Calculated properties

Within r2SCAN on HSE06 geometries, As on O's site in α-Al2O3 (R-3c) (charge 0, spin 1/2, about C2 symmetry, nucleus: Al with 5 O at 1.76 to 2.17 Å and 1 As at 2.15 Å, 2.15 Å from the atom with the most spin, mean of 2 alike) is found to have a quadrupole coupling eQVzz/h of ²⁷Al of -18.5 MHz and a net spin on the atom (in its Voronoi cell) of 0.002 electrons.